ScFeLa2O6 (space group #148) (-3% uniaxial deformation along [0001]) was studied in WC, where its net spin moment equals 0.47 μB per atom.

Fe3Ru3Nd2Si4 (space group #10) was studied in PBEsol, where its net spin moment equals 0.78 μB per atom.